{"compound": "porous organosilicate glass (SiCOH) with two methyl groups to three Si (modelled as Si27C18O45H54)", "system": "reaction Si-O + NH3 → Si-NH2 + H-O of one molecule with one Si-O bond, at one 1.64 Å bond picked for a low transition state, with the attacked Si bonded to 3 O and 1 C, and the leaving O to 2 Si at an angle of 128° to the bond", "method": "r2SCAN on r2SCAN+rVV10 geometries", "remark": "not checked against measurements; the glass is a bond-switching model", "ΔE(free molecule + empty glass → pre-reaction complex) [eV]": 0.02}